First-principles data

monoclinic ZrO2, pair made of a nitrogen substitutional on oxygen and a nitrogen substitutional on oxygen, charge +1, spin 1/2, on the O site with 3 Zr at a mean 2.09 Å and the O site with 3 Zr at a mean 2.09 Å, about C1 symmetry, nucleus: Zr with 5 O at 2.10 to 2.19 Å and 2 N at 2.11 to 2.21 Å, 2.11 Å from the atom with the most spin / DD-PBE0 on HSE06 geometries / quadrupolar coupling constant of ⁹¹Zr: -45.5 MHz / N↑ − N↓ in the atom's Voronoi cell: -0.001 electrons